Q: What does GLLB-SC give for Sc3YB2N6 [Cm, monoclinic] (-3% isotropic strain within the (100) plane)?
A: The electron band mass is 1.17 m0.

Q: What does GFN1-xTB (tight binding) give for SnSi4C5 [R3m, rhombohedral]?
A: The electron band mass is 0.66 m0.

Q: What does PBEsol give for Ga3AlO6 [R3] (+3.6% uniaxial strain along [11-20], other dimensions held)?
A: The electron band mass is 0.25 m0.

Q: What does LDA give for a sheet of Sc2Se2Te (+1.2% biaxial strain in its plane)?
A: The electron band mass is 0.74 m0.

Q: What does LDA give for MgZnSe2 [P3m1, trigonal]?
A: The electron band mass is 0.12 m0.

Experimentally, SiC (alpha, wurtzite, P63mc) has an electron mass of 0.6 m_e (300 K).
Q: What does LAK give for SiC [P6_3mc, hexagonal]?
A: The electron band mass is 0.43 m0.

Task: estimate the r2SCAN result for CdScInO4 [R3m] (+3% uniaxial strain along [0001], other dimensions held).
Answer: electron band mass 0.26 m0

Q: What does PBEsol give for ScIn2AlO6 [R3, rhombohedral] (+3% uniaxial strain parallel to [1-100]) (remark: doubtful: the differences between the cells may be largely numerical noise or rounding)?
A: The electron band mass is 0.32 m0.

Task: estimate the r2SCAN result for AgTaO3 [Pm-3m] (-1% biaxial strain in the (001) plane).
Answer: electron band mass 0.35 m0

Task: estimate the GLLB-SC result for Ge3Hf3N8 [P-6].
Answer: electron band mass 0.34 m0

Q: What does AM05 give for an atomically thin sheet of W2S3Se?
A: The electron band mass is 0.37 m0.

Q: What does PBE+D3 give for Ruddlesden-Popper Sr2SnO4 [I4/mmm, tetragonal] (+1% isotropic strain within the (100) plane)?
A: The electron band mass is 0.36 m0.

Q: What does PBEsol give for Cd4SSeTe2 [P-42m]?
A: The electron band mass is 0.05 m0.

Task: estimate the GFN1-xTB (tight binding) result for GeSi13 [R3m, rhombohedral].
Answer: electron band mass 0.35 m0

Task: estimate the GFN1-xTB (tight binding) result for h-BN [P63/mmc] (+1.6% uniaxial strain along [1-100]).
Answer: electron band mass 0.72 m0

Q: What does optB88-vdW give for InAlSb2 [Cm, monoclinic] (+1.5% (010) biaxial strain, out-of-plane dimension fixed) (remark: doubtful: the gap is so narrow that the bands may be inverted)?
A: The electron band mass is 0.03 m0.

Task: estimate the r2SCAN result for HfZrTi2O8 [C222, orthorhombic] (uniaxial ε_[010] = +3%, ε⊥ = 0) (remark: doubtful).
Answer: electron band mass 0.91 m0

Task: estimate the PBEsol result for K2NiF4-type Rb2MgF4 [I4/mmm, tetragonal] (with the lattice vectors of Rb2MnF4).
Answer: electron band mass 0.49 m0

Task: estimate the revPBE+D3(BJ) result for CdCl2 [R-3m].
Answer: electron band mass 0.37 m0

Q: What does optB86b-vdW give for BaCaHf2O6 [I-42m, tetragonal] (with the lattice vectors of SrCaHf2O6)?
A: The electron band mass is 0.85 m0.

Task: estimate the PBE+D3(BJ) result for Ga2PAs [Cm].
Answer: electron band mass 0.06 m0

Task: estimate the PBEsol result for Tl2SiF6 [Fm-3m, cubic].
Answer: electron band mass 0.53 m0

Task: estimate the rev-vdW-DF2 result for GeSc4Te7 [P-3m1].
Answer: electron band mass 0.59 m0

Q: What does LDA give for marcasite FeS2 [Pnnm, orthorhombic] (+3% isotropic strain within the (001) plane)?
A: The electron band mass is 1.44 m0.

Q: What does PBEsol give for CdMnTe2 [Cm, monoclinic] (-1.5% uniaxial strain parallel to [010])?
A: The electron band mass is 1.31 m0.

Task: estimate the PBEsol result for tetragonal perovskite KNbO3 (-0.75% uniaxial strain parallel to [110]) (remark: doubtful).
Answer: electron band mass 0.39 m0

Task: estimate the LAK result for Ba3HfTi2O9 [Pmm2, orthorhombic].
Answer: electron band mass 0.96 m0

Q: What does SCAN give for Sc3Si2N3O4 [I-4m2, tetragonal]?
A: The electron band mass is 0.71 m0.

Task: estimate the vdW-DF-cx result for W3MoS3Se5 [P3m1] (-3.6% biaxial strain in the (0001) plane).
Answer: electron band mass 0.46 m0

Q: What does r2SCAN give for SrGe6N8 [Imm2, orthorhombic]?
A: The electron band mass is 0.89 m0.

Q: What does LDA give for CdInAlO4 [Imma, orthorhombic] (+4.5% isotropic strain within the (001) plane)?
A: The electron band mass is 0.19 m0.

Task: estimate the r2SCAN result for WS3 [P2_1/c, monoclinic].
Answer: electron band mass 0.43 m0